First-principles data

| compound | space group | case | functional | remark | result |
|---|---|---|---|---|---|
| HfSe2Te2W | P3m1, #156 | - | rVV10 | - | mean density of states in a window of roughly ±0.2 eV centred on EF 0.317 states/eV per atom |
| ZrVSe2Te2 | - | sheet | GGA-PBE | - | mean density of states in a window of roughly ±0.2 eV centred on EF 0.532 states/eV per atom; spin polarization near the Fermi level 51.10 % |
| C2GeMn6Sn | P4/mmm, #123 | - | GGA-PBEsol | - | mean density of states in a window of roughly ±0.2 eV centred on EF 0.725 states/eV per atom; spin polarization near the Fermi level -39.46 %; highest spin moment of any atom 1.066 Bohr magnetons |
| B2FeMn | Pmc21, #26 | - | WC | - | mean density of states in a window of roughly ±0.2 eV centred on EF 0.498 states/eV per atom; spin polarization near the Fermi level -59.75 %; highest spin moment of any atom 1.733 Bohr magnetons |
| BGdNi3 | Pm-3m, #221 | - | GGA-PBEsol | - | mean density of states in a window of roughly ±0.2 eV centred on EF 0.945 states/eV per atom; spin polarization near the Fermi level -1.82 %; highest spin moment of any atom 6.797 Bohr magnetons |
| N2Nb3Ti | Imm2, #44 | - | AM05 | - | mean density of states in a window of roughly ±0.2 eV centred on EF 0.750 states/eV per atom |
| Ca2HfNbO6 | P4/mmm, #123 | on the lattice of Sr2HfNbO6 | LAK | - | mean density of states in a window of roughly ±0.2 eV centred on EF 0.251 states/eV per atom |
| L11 CuPt | - | at 12 GPa | GGA-PBEsol | - | mean density of states in a window of roughly ±0.2 eV centred on EF 0.397 states/eV per atom; Fermi velocity averaged over the Fermi surface 7.781 10⁵ m/s; isotropically averaged Drude plasma energy 7.347 eV; basal-plane Drude plasma energy ħω_p 8.233 eV; c-axis unscreened plasma energy 5.133 eV; orientation-averaged ρλ product 7.760 10⁻¹⁶ Ω m² |
| NbSeTe | - | nanosheet, +1% biaxial strain in its plane | r²SCAN | - | mean density of states in a window of roughly ±0.2 eV centred on EF 0.951 states/eV per atom; energy difference ΔE with respect to the unstrained lattice 2.527 meV atom⁻¹; mean normal membrane stress (tension positive) 1.026 N/m |
| CsCl-type AlRu | - | -2% uniaxial strain along [111] | GGA-PBEsol | - | mean density of states in a window of roughly ±0.2 eV centred on EF 0.760 states/eV per atom; Fermi velocity averaged over the Fermi surface 5.750 10⁵ m/s; energy difference ΔE with respect to the unstrained lattice 6.197 meV atom⁻¹; axial stress under uniaxial loading (tensile positive) -7.609 GPa |
| AuCdLiSn | F-43m, #216 | - | LDA | - | mean density of states in a window of roughly ±0.2 eV centred on EF 0.239 states/eV per atom; Fermi velocity averaged over the Fermi surface 10.37 10⁵ m/s |
| N3Nb2Ta | Cm, #8 | -2.4% biaxial strain in the (001) plane | r²SCAN+rVV10 | - | mean density of states in a window of roughly ±0.2 eV centred on EF 0.060 states/eV per atom |
| BiGa2Sb | P4mm, #99 | - | vdW-DF2 | doubtful | mean density of states in a window of roughly ±0.2 eV centred on EF 0.282 states/eV per atom |
| tantalum monocarbide | P3m1, #156 | - | GGA-PBE | - | mean density of states in a window of roughly ±0.2 eV centred on EF 0.731 states/eV per atom |
| Ge5PbSi4 | R3m, #160 | - | TPSS | - | mean density of states in a window of roughly ±0.2 eV centred on EF 0.126 states/eV per atom |
| C5Si3W2 | I-4m2, #119 | -3% biaxial strain in the (001) plane | GGA-PBEsol | doubtful: the average over energy may be far from the value at the Fermi level itself, and can even change the other way | mean density of states in a window of roughly ±0.2 eV centred on EF 0.396 states/eV per atom |